First-principles data

With DFT (PBEsol), we obtain for the band of the bend of OH bonded to Ga and In (mixed with the Al-O stretch of O bonded to Al and two Zn; the 3rd highest in wavenumber of 3 such; one mode per cell) at the reacting site after the step O-H* + O-AlCl2* → (O)2AlCl* + HCl (earlier: AlCl3 monomer binds at O-H and loses Cl as HCl) on amorphous InGaZnO4 with 6.9 OH per nm² (1.2 nm² cell) (remark: not checked against measurements; one small patch, and a learned potential made the glass; other bonds also changed, which the equation doesn't show; the product may have lower forms; rough, from few k-points) an IR intensity per cell summed over both in-plane directions of 200 km/mol.